DFT results

We ran ωB97X-D3(BJ) on the gas-phase abstraction pathway from AlF3 + GeH3 to AlF2 + GeH3F and found that its Hirshfeld charge of Al in the first product is 0.60 e, its Ge–F internuclear separation for the new bond in the second-listed product is 1.75 Å, its BO_Mayer(Ge–F) of the new bond in product 2 is 0.92 and its Hirshfeld charge at the Ge center of the second product is 0.41 e.
When the AlH(CH2)(CH3) + HBr abstraction channel of the gas-phase Br + AlH(CH3)2 reaction is calculated with ωB97X-D3(BJ), the Hirshfeld charge of Al in the first product is 0.52 e, the Br–H internuclear separation for the new bond in the second-listed product is 1.42 Å, the BO_Mayer(Br–H) of the new bond in product 2 is 0.99 and the Hirshfeld charge at the Br center of the second product is -0.10 e.